Within DFT (r2SCAN), monoclinic WLuO4 (P2/c, monoclinic) (+0.8% biaxial strain in the (010) plane) is found to have a wavenumber of the lowest-lying optical phonon at the Brillouin zone centre (negative if imaginary) of 83.12 cm-1.

Within hybrid DFT (HSE06), tetragonal AlVHf (P4/nmm, tetragonal) (on the lattice of HfVGa) is found to have a calculated bandgap energy of 0.00 eV.